{"formula": "GeIr2Se8Sn", "sg": "No. 2", "xc": "rVV10", "remark": "doubtful: the cell and its end members may not have kept one structure", "mixing energy relative to IrSnSe4 and IrGeSe4 in the C2/m structure [meV per atom]": 5.054}